| Compound | Space group | Functional | Result |
|---|---|---|---|
| AlAcTeO6 | P312 | HSE06 hybrid DFT | net spin moment 0.00 μ_B/atom |
| calcium copper arsenide (CaCuAs) | P63/mmc, hexagonal | r²SCAN+rVV10 | mean atomic volume 19.7 Å^3/atom |